We ran r2SCAN on hexagonal YTl3 (P63/mmc, no. 194) and found that its formation energy per atom is -0.2 eV per atom.